Crystal & Space group & System & Functional & Result \\
\hline
Zr4ZnC2Bi & P-6m2 & +2% biaxial strain in the (10-10) plane, other dimensions held & MACE-MPA-0 (machine-learned potential) & E_strain 10.37 meV per atom; half-trace of the in-plane stress tensor (compression negative) 4.422 GPa \\
Sn2GeSeTe2 & P3m1 & -3% biaxial strain in the (0001) plane, other dimensions held & r2SCAN & E_strain 18.35 meV per atom; half-trace of the in-plane stress tensor (compression negative) -3.410 GPa \\
C₁₀HgMn₂O₁₀ & P1̄ & +4.5% biaxial strain in (010), no Poisson relaxation & r²SCAN+rVV10 & E_strain 4.287 meV per atom; half-trace of the in-plane stress tensor (compression negative) 0.830 GPa \\
Pb₂CdSnTe₄ & R3m & -0.5% strain applied along the [0001] axis & PBEsol & E_strain 0.102 meV per atom; axial stress under uniaxial loading (tensile positive) -0.191 GPa \\
Ca₂HfTiO₆ & I4/m & +2.4% [100] uniaxial strain, lateral dimensions fixed & r2SCAN & E_strain 5.514 meV per atom; axial stress under uniaxial loading (tensile positive) 6.413 GPa \\
Mn₅Co & P6̄2m & +3% [0001]/[112̄0] shear strain & MACE-MPA-0 (machine-learned potential) & E_strain 1.659 meV per atom; shear stress 1.652 GPa \\
Pb₂Sn₂S₃Te & Pmm2 & -3.6% strain applied along the [100] axis & r2SCAN & E_strain 6.393 meV per atom; axial stress under uniaxial loading (tensile positive) -1.971 GPa \\
In₅GaAl₂Sb₈ & Cm & +3% biaxial strain in (001), no Poisson relaxation & PET-OMat-S (machine-learned potential) & E_strain 11.82 meV per atom; half-trace of the in-plane stress tensor (compression negative) 2.477 GPa \\
K₂AgCl & Cmcm & +6.75% [001]/[100] shear strain & LDA & E_strain 7.087 meV per atom; shear stress 1.110 GPa \\
Hf3FeRh2 & P4/mmm & +2.4% biaxial strain in the (001) plane & MACE-MPA-0 (machine-learned potential) & E_strain 8.941 meV per atom; half-trace of the in-plane stress tensor (compression negative) 3.797 GPa \\
Sc3Pt2Ga & Immm & +1% biaxial strain in the (010) plane & SevenNet-0 (machine-learned potential) & E_strain 1.291 meV per atom; half-trace of the in-plane stress tensor (compression negative) 1.048 GPa \\
Rb2CaMgSb2 & P-4m2 & +0.5% uniaxial strain along [001] & r2SCAN & E_strain 0.067 meV per atom; axial stress under uniaxial loading (tensile positive) 0.128 GPa \\
Sn₃Mg₂Se₂Te₃ & Immm & under biaxial strain of +0.75% in the (001) plane & PBEsol & E_strain 0.931 meV per atom; half-trace of the in-plane stress tensor (compression negative) 0.733 GPa \\
rhombohedral graphite (C) & R3̄m & +1.5% strain applied along the [112̄0] axis & GFN1-xTB (tight binding) & E_strain 6.250 meV per atom; axial stress under uniaxial loading (tensile positive) 15.48 GPa \\
C₄Cl₃CoO₄Si & R3 & +1.5% strain applied along the [112̄0] axis & rVV10 & E_strain 0.069 meV per atom; axial stress under uniaxial loading (tensile positive) 0.077 GPa \\
Hg₂GeTe₄ & I4̄ & under biaxial strain of -1% in the (100) plane & MACE-MPA-0 (machine-learned potential) & E_strain 0.625 meV per atom; half-trace of the in-plane stress tensor (compression negative) -0.287 GPa \\
Ba₂Ge₂AsP₃ & C2 & -1.6% strain applied along the [001] axis & PET-OMat-S (machine-learned potential) & E_strain 1.532 meV per atom; axial stress under uniaxial loading (tensile positive) -1.121 GPa \\
InAl₃As₂P₂ & P3m1 & -1.5% [112̄0] uniaxial strain, lateral dimensions fixed & PET-OMAD-S (machine-learned potential) & E_strain 1.982 meV per atom; axial stress under uniaxial loading (tensile positive) -1.857 GPa \\
Mn2Pt5Co & P3m1 & +3% biaxial strain in the (0001) plane & MACE-MPA-0 (machine-learned potential) & E_strain 22.41 meV per atom; half-trace of the in-plane stress tensor (compression negative) 7.564 GPa \\
ZrCoSi & Pnma & under biaxial strain of -3% in the (100) plane & PET-OMAD-S (machine-learned potential) & E_strain 27.05 meV per atom; half-trace of the in-plane stress tensor (compression negative) -10.60 GPa \\
IrSi & P2₁/c & under biaxial strain of +2.4% in the (001) plane & PET-OMat-S (machine-learned potential) & E_strain 15.10 meV per atom; half-trace of the in-plane stress tensor (compression negative) 6.874 GPa \\
KLaSn₂O₆ & P4/mmm & +1.2% strain applied along the [100] axis & MACE-MPA-0 (machine-learned potential) & E_strain 1.376 meV per atom; axial stress under uniaxial loading (tensile positive) 2.624 GPa \\
InN & F-43m & +4.5% shear strain between [110] and [001] & MACE-MPA-0 (machine-learned potential) & E_strain 7.021 meV per atom; shear stress 3.091 GPa \\
BaSr₂Ti₃O₉ & P4/mmm & +1% biaxial strain in (100), no Poisson relaxation & PBEsol & E_strain 2.840 meV per atom; half-trace of the in-plane stress tensor (compression negative) 4.168 GPa \\